| Crystal | Case | Functional | Remark | Result |
|---|---|---|---|---|
| slab model of the monoclinic HfO2 (001) surface (P21/c, free-standing, 2 cation layers) | with 2 H2O taken up on each face per 26 Å² cell | one-shot HSE06 on r2SCAN+rVV10 orbitals and geometries | not checked against measurements; sensitive to the arrangement of H; the k-mesh can miss a band edge | energy from the valence band maximum to the vacuum level (average of both surfaces) 7.23 eV; electron affinity averaged over both surfaces 1.06 eV; theoretical VBM–CBM gap (counting any surface states) 6.2 eV |
| a free-standing (001) film of 8 cation layers cut from anatase (I41/amd) TiO2 | bare | r2SCAN+rVV10 | not checked against measurements; the k-mesh can miss a band edge | energy from the valence band maximum to the vacuum level (average of both surfaces) 6.82 eV; electron affinity averaged over both surfaces 4.66 eV; theoretical VBM–CBM gap (counting any surface states) 2.2 eV |
| vacuum-separated ZrO2 (011) slab containing 8 cation planes and constructed from the non-centrosymmetric orthorhombic structure (space group Pca2_1) | polar axis c, in-plane lattice relaxed, with areas as cut, with 1 × (OH⁻ added on the positive face and H⁺ added on the negative face) per 38 Å² cell | one-shot HSE06 on r2SCAN+rVV10 orbitals and geometries | this method missed its lab check; sensitive to the arrangement of H; the k-mesh can miss a band edge | IP (bulk VBM, P⁺ surface) 7.90 eV; bulk-referenced ionization potential of the negatively polarized surface 7.05 eV |
| free-standing GeO2(101) thin film (rutile, P42/mnm, 6 cation layers) | bare | one-shot HSE06 on r2SCAN+rVV10 orbitals and geometries | not checked against measurements; the k-mesh can miss a band edge | energy from the valence band maximum to the vacuum level (average of both surfaces) 8.65 eV; electron affinity averaged over both surfaces 5.20 eV; theoretical VBM–CBM gap (counting any surface states) 3.5 eV |
| a free-standing (101) film of 12 cation layers cut from polar orthorhombic (Pca21) Hf0.5Zr0.5O2 | polar axis c, Hf and Zr in alternate planes, with 3 H2O taken up on each face and 1 × (H⁺ taken off on the positive face and H⁺ added on the negative face) per 37 Å² cell | one-shot HSE06 on r2SCAN+rVV10 orbitals and geometries | this method missed its lab check; some molecules are loosely bound and turn easily; sensitive to the arrangement of H; the k-mesh can miss a band edge | IP (bulk VBM, P⁺ surface) 6.37 eV; bulk-referenced ionization potential of the negatively polarized surface 6.53 eV |
| free-standing (10-11) film of 4 cation layers cut from hexagonal (P-3m1) La2O3 | indexed on a 3.9 × 3.9 × 6.1 Å cell, bare | HSE06 on r2SCAN+rVV10 geometries | this method missed its lab check; the k-mesh can miss a band edge | bulk-referenced ionization potential (average of the two surfaces) 2.62 eV |
| freestanding (101)-oriented tetragonal HfO2 (P42/nmc) thin film with a thickness of 6 cation layers | indexed on a 3.6 × 3.6 × 5.2 Å cell, 1×2 cell, bare, doped with 2 La for Hf and 1 O vacancy per 89 Å² cell, dopants in the second cation layer | r2SCAN+rVV10 | not checked against measurements; the doped film is only metastable; the k-mesh can miss a band edge | ionisation potential of the dopant-side surface 7.05 eV; ionization potential on the side away from the dopants 7.15 eV; electron affinity χ on the dopant side 2.49 eV; χ (surface far from the dopants) 2.59 eV; theoretical VBM–CBM gap (counting any surface states) 4.6 eV |